Simulation summary

Crystal	Space group	Method	Remark	Formation enthalpy [eV atom⁻¹]
CrNi4	#87	r²SCAN	-	0.10
Cs4CuBr3	#65	PBEsol	-	-1.26
Hf2Fe2Cu	#15	HSE06	doubtful: it includes the strain energy of another functional's geometry	0.47
V3WAl2C2	#156	r²SCAN	-	-0.49
Fe2Ni5	#15	PBEsol	-	-0.03
CrAg3Se4	P-43m	r²SCAN	-	-0.21
orthorhombic antiperovskite Sr3SiO	-	BLYP	doubtful: it includes the strain energy of another functional's geometry	-1.39
HfZr2SeSTe4	#8	optPBE-vdW	-	-1.10
RbKMgSnTe4	#23	r²SCAN	-	-0.92
Na2ZrSe3	#12	mBEEF	doubtful: it includes the strain energy of another functional's geometry	-1.45
Cs2Na2Mg3CdSb4	#8	r²SCAN	-	-0.60
Ti3Co	#44	SevenNet-0 (machine-learned potential)	doubtful: it relaxed to a cell whose proportions differ from the given one's by over 8%	-0.25
RhAuSn2	#164	PET-OMAD-S (machine-learned potential)	-	-0.38
Sn4Ge6SiC	#8	HSE06	-	0.27
Sn6SiO8	#216	HSE06	doubtful: it includes the strain energy of another functional's geometry	-1.59
Ir3RhCo4	#160	PET-OMat-S (machine-learned potential)	-	0.07